Simulation summary

## gas-phase reaction WBr₅ + PH₃ → W(PH₂)Br₄ + HBr
ωB97X-D3(BJ) results
W–Br bond distance (reacting bond, first reactant): 2.39 angstrom
Mayer bond order of the reacting W-Br bond in the first reactant: 1.20
q_Hirshfeld(W) in the first reactant: 0.39 e
separation between the H and P atoms of the second reactant's reacting bond: 1.42 angstrom
H–P Mayer bond order in the second reactant (reacting bond): 0.98